First-principles data

HSE06 on r²SCAN geometries run on β-phase Ga2O3 (C2/m) at a doping level of 1.6×10²¹ cm⁻³ (Sn substituting for 4.17% of the Ga atoms), periodic array of neutral dopants, site beside 6 O, at the undoped r2SCAN lattice, site symmetry m, no spin-orbit coupling (remark: not checked against measurements) finished: Fermi level above the conduction band edge (undoped host with as many electrons in jellium) = 1.434 eV
HSE06 on r²SCAN geometries run on ZnO (P63mc) with La on 2.78% of the Zn sites (1.2×10²¹ cm⁻³), periodic array of neutral dopants, at the undoped r2SCAN lattice, no spin-orbit coupling (remark: not checked against measurements) finished: Fermi level above the conduction band edge (undoped host with as many electrons in jellium) = 1.214 eV
LAK on r²SCAN geometries run on Ge (Fd-3m) with P on 0.781% of the Ge sites (3.4×10²⁰ cm⁻³), periodic array of neutral dopants, at the undoped r2SCAN lattice, no spin-orbit coupling, conduction band edge taken at L (remark: not checked against measurements; the sampled k-points may miss some valleys) finished: Fermi level above the conduction band edge (undoped host with as many electrons in jellium) = 0.271 eV
r²SCAN run on ZnO (P63mc) with Al on 1.39% of the Zn sites (5.9×10²⁰ cm⁻³), periodic array of neutral dopants, at the undoped r2SCAN lattice, no spin-orbit coupling (remark: not checked against measurements) finished: Fermi level above the conduction band edge (undoped host with as many electrons in rigid bands) = 0.869 eV, density of states at the Fermi level (undoped host with as many electrons in rigid bands) = 1.4e+21 per eV per cm³
r²SCAN run on InAs (F-43m) at a substitutional Ge doping level of 2.8×10²⁰ cm⁻³ (In-site dopant fraction x = 1.56%), periodic array of neutral dopants, at the undoped r2SCAN+rVV10 lattice, no spin-orbit coupling (remark: not checked against measurements) finished: Fermi level above the conduction band edge (undoped host with as many electrons in rigid bands) = 1.201 eV, density of states at the Fermi level (undoped host with as many electrons in rigid bands) = 1.8e+21 per eV per cm³
LAK on r²SCAN geometries run on β-Ga2O3 (C2/m) with Zr on 1.67% of the Ga sites (6.3×10²⁰ cm⁻³), periodic array of neutral dopants, site beside 6 O, at the undoped r2SCAN lattice, no spin-orbit coupling (remark: not checked against measurements) finished: Fermi level above the conduction band edge = 0.804 eV
LAK on r²SCAN geometries run on GaAs (F-43m) with Sn on 6.25% of the Ga sites (1.4×10²¹ cm⁻³), periodic array of neutral dopants, at the undoped r2SCAN lattice, no spin-orbit coupling (remark: not checked against measurements; the sampled k-points may miss some valleys) finished: Fermi level above the conduction band edge (undoped host with as many electrons in jellium) = 0.697 eV
LAK on r²SCAN geometries run on Zr-doped InGaZnO4 (R3m, 11.1% of Ga sites substituted, 1.4×10²¹ cm⁻³), crystal with Ga and Zn in separate layers, periodic array of neutral dopants, at the undoped r2SCAN lattice, no spin-orbit coupling (remark: not checked against measurements) finished: Fermi level above the conduction band edge = 1.257 eV
HSE06 on r²SCAN geometries run on InGaZnO4 (R3m) with W on 11.1% of the Ga sites (1.4×10²¹ cm⁻³), crystal with Ga and Zn in separate layers, periodic array of neutral dopants, at the undoped r2SCAN lattice, site symmetry m, no spin-orbit coupling (remark: not checked against measurements; another form is close in energy, and other methods may prefer it) finished: Fermi level above the conduction band edge (undoped host with as many electrons in rigid bands) = 1.329 eV, density of states at the Fermi level (undoped host with as many electrons in rigid bands) = 2e+21 per eV per cm³
LAK on r²SCAN geometries run on Si-doped InGaZnO4 (R3m, 25% of Ga sites substituted, 3.1×10²¹ cm⁻³), crystal with Ga and Zn in separate layers, periodic array of neutral dopants, at the undoped r2SCAN lattice, no spin-orbit coupling (remark: not checked against measurements; the Fermi level is uncertain) finished: Fermi level above the conduction band edge = 1.852 eV
r²SCAN run on Ge-doped InGaZnO4 (R3m, 11.1% of Zn sites substituted, 1.4×10²¹ cm⁻³), crystal with Ga and Zn in separate layers, periodic array of neutral dopants, at the undoped r2SCAN lattice, no spin-orbit coupling (remark: not checked against measurements) finished: Fermi level above the conduction band edge (undoped host with as many electrons in rigid bands) = 1.875 eV, density of states at the Fermi level (undoped host with as many electrons in rigid bands) = 3.1e+21 per eV per cm³
LAK on r²SCAN geometries run on InGaZnO4 (R3m) with Ti on 11.1% of the Ga sites (1.4×10²¹ cm⁻³), crystal with Ga and Zn in separate layers, periodic array of neutral dopants, at the undoped r2SCAN lattice, no spin-orbit coupling (remark: not checked against measurements) finished: Fermi level above the conduction band edge (undoped host with as many electrons in rigid bands) = 1.309 eV, density of states at the Fermi level (undoped host with as many electrons in rigid bands) = 2.1e+21 per eV per cm³
HSE06 on r²SCAN geometries run on Te-substituted 3C-SiC (F-43m, 1.56% of the C sublattice, dopant concentration 7.6×10²⁰ cm⁻³), periodic array of neutral dopants, at the undoped r2SCAN lattice, no spin-orbit coupling (remark: not checked against measurements; the Fermi level is uncertain) finished: Fermi level above the conduction band edge = 0.533 eV
TASK on r²SCAN geometries run on Ge-doped InGaZnO4 (R3m, 11.1% of In sites substituted, 1.4×10²¹ cm⁻³), crystal with Ga and Zn in separate layers, periodic array of neutral dopants, at the undoped r2SCAN lattice, no spin-orbit coupling (remark: not checked against measurements) finished: Fermi level above the conduction band edge = 1.252 eV
r²SCAN run on hexagonal ZnO (P63mc) with Sb substituting for 2.78% of the Zn atoms (1.2×10²¹ cm⁻³), periodic array of neutral dopants, at the undoped r2SCAN lattice, site symmetry 3m, no spin-orbit coupling (remark: not checked against measurements; another form is close in energy, and other methods may prefer it) finished: Fermi level above the conduction band edge (undoped host with as many electrons in rigid bands) = 1.216 eV, density of states at the Fermi level (undoped host with as many electrons in rigid bands) = 2e+21 per eV per cm³
r²SCAN run on W-doped InGaZnO4 (R3m, 11.1% of Zn sites substituted, 1.4×10²¹ cm⁻³), crystal with Ga and Zn in separate layers, periodic array of neutral dopants, at the undoped r2SCAN lattice, site symmetry m, no spin-orbit coupling (remark: not checked against measurements) finished: Fermi level above the conduction band edge (undoped host with as many electrons in jellium) = 1.887 eV